Simulation summary

Task: estimate the PBEsol result for the FeNiPt₂ (100) surface (space group I4̄m2) (thickness t = 3.7 Å).
Answer: calculated E_gap 0.00 eV

Q: What does PBEsol give for Ag₃Ca₄MgSr₄ (space group P1)?
A: The volume is 34.9 Å3/atom.

Task: estimate the PBEsol result for BaAu2InSn (space group P4/nmm).
Answer: lowest ω_opt(Γ) (< 0 if imaginary) -29.30 1/cm

Q: What does PBEsol give for the BaCuIr (100) surface (space group C2/m) (thickness t = 21.2 Å)?
A: The N(E) within ~0.2 eV of EF is 0.420 states/eV per atom.

Task: estimate the mBEEF result for a neutral missing Zr atom (VZr) in P₂ScZr (space group R3̄m) (52-atom cell, chemical potentials of the pure elements) (remark: doubtful: it includes the strain energy of another functional's geometry).
Answer: energy of formation 3.74 eV

Task: estimate the PBEsol result for the (101) surface of RbCaCl3 (space group P4/mbm) (6.5 Å film).
Answer: electron affinity 1.41 eV

Q: What does PBEsol give for O-site N (NO) in tetragonal ClOY (space group P4/nmm) (1 of 8 replaced)?
A: The net spin magnetisation per cell is 1 Bohr magnetons and the largest local spin magnetic moment μ_spin is 0.610 Bohr magnetons.

Task: estimate the r2SCAN result for AlCsTe₂ (space group C2/c).
Answer: harmonic average of the effective mass of holes over crystal directions 0.977 mₑ, GH 5.79 GPa, Young's modulus (Voigt–Reuss–Hill average) 14.86 GPa, polycrystalline Poisson's ratio ν (Hill average) 0.284, longitudinal sound velocity vl (polycrystalline) 2.167 km/s and transverse sound velocity vt of the polycrystalline aggregate 1.190 km/s